Q: What does HSE give for C14 TiCr2 (under biaxial strain of -2.25% in the (10-10) plane)?
A: The D(E) averaged from about 0.4 eV below to about 0.4 eV above E_F is 0.433 states/eV per atom, the total energy per atom referenced to zero strain is 15.59 meV/atom and the ⟨σ_∥⟩ (tension positive) is -8.831 GPa.

Task: estimate the rVV10 result for MoZrSeTe3 in No. 156.
Answer: D(E) averaged from about 0.4 eV below to about 0.4 eV above E_F 0.373 states/eV per atom

Task: estimate the r²SCAN result for potassium hexafluorotantalate(V) in No. 132.
Answer: C33 29.22 GPa, C44 1.40 GPa and ν (Hill average) 0.417

Task: estimate the LAK result for RhAlCu2 in No. 25 (under biaxial strain of -3% in the (001) plane).
Answer: D(E) averaged from about 0.2 eV below to about 0.2 eV above E_F 0.372 states/eV per atom

Task: estimate the r²SCAN result for YScAu2Si2 in No. 156 (with the lattice vectors of YScAu2Ge2).
Answer: average nearest-neighbor distance 2.698 Å and average distance from the Si site to the atoms in its nearest-neighbour shell 2.873 Å

Task: estimate the MACE-MPA-0 (machine-learned potential) result for Mn3CoSn4 in No. 123 (remark: doubtful: it relaxed to a cell whose proportions differ from the given one's by over 8%).
Answer: lowest optical-branch frequency at the BZ center (negative for an imaginary mode) 12.33 cm-1

Task: estimate the HSE03 result for fcc metallic lithium.
Answer: D(E) averaged from about 0.2 eV below to about 0.2 eV above E_F 0.443 states/eV per atom, mean Fermi velocity ⟨v_F⟩ 9.015 10⁵ m/s and energy relative to the body-centred cubic (bcc) structure -6.48 meV/atom

Q: What does HSE give for Ba2Zn2In in No. 15?
A: The computed electronic band gap is 0.00 eV.

Task: estimate the r²SCAN result for Sc2PdCu in Fm-3m.
Answer: ΔE_f -0.61 eV/atom

Q: What does rev-vdW-DF2 give for MgSn3O4 in I4mm (+2.4% shear strain between [110] and [001])?
A: The electron effective mass is 0.49 m_e.

Task: estimate the evGW0@r2SCAN result for HfSnPtS6 in No. 156 (with the lattice vectors of HfSnPtSe6).
Answer: computed smallest direct gap 2.355 eV

Q: What does EV93 give for Mg2Hg3ZnS6 in No. 156 (P = 1 GPa)?
A: The m_h* (harmonic average over directions) is 0.472 m_e.

Task: estimate the HSEsol result for IrPtNi4Al6 in I4mm.
Answer: D(E) averaged from about 0.4 eV below to about 0.4 eV above E_F 0.272 states/eV per atom

Q: What does LDA give for TiMoS2Se2 in No. 156 (uniaxial [11-20] strain of -1.5%)?
A: The computed electronic band gap is 0.00 eV.

Task: estimate the Stillinger-Weber (force field) result for ordered Hg0.375Zn0.625S0.875Se0.125 in No. 156 (remark: without LO-TO splitting).
Answer: highest phonon wavenumber at q = 0 (without LO–TO splitting) 454 cm-1

Q: What does r²SCAN give for YLu2TaO7 in No. 63?
A: The electron effective mass is 1.19 m_e.